At the r2SCAN meta-GGA level, an extra P atom in amorphous Ru46W28N26 (relaxed from the largest voids, mean over sites) (remark: a learned potential made the glass) shows a Bader charge of P at its equilibrium site of 0.13 e, a Bader volume of P at its equilibrium site of 12.9 Å^3, an atomic magnetic moment of P at a local energy minimum of 0 μB and a d_min(P–X) at rest, X = any neighbouring atom of 2.08 Å.
According to r2SCAN meta-GGA, a lithium-for-gallium substitution in zinc-blende GaP [F4̄3m] (charge -2) has a ⟨q_Bader⟩ over 4 P atoms at 2.3 Å from the defect centre of -0.89 e and a ⟨q_Bader⟩ over 11 Ga atoms at 3.8 Å from the defect centre of 0.79 e.
At the r2SCAN meta-GGA level, P trapped at a vacancy of Zr in ZrSi₂ [Cmcm] (P next to 2 Si and 5 Zr, one Si atom moved from its own site to a site of Zr) shows a Bader charge on P of -1.50 e and a V_Bader(P) of 20.4 Å^3.
According to r2SCAN meta-GGA, NbP [I4₁md] (NbAs-type structure) has a Bader atomic charge on P, site with 6 Nb neighbours of -1.20 e and a Bader atomic charge on Nb, site with 6 P neighbours of 1.20 e.